- rhombohedral Li2GeTeO6 (R3): r2SCAN hydrogenic donor binding energy 108.46 meV, donor Bohr radius 6.7 Å, static dielectric constant for point-charge screening 10.0
- orthorhombic GaAlO3 (Pna2_1): r2SCAN hydrogenic donor binding energy 35.81 meV, donor Bohr radius 15.2 Å, static dielectric constant for point-charge screening 13.1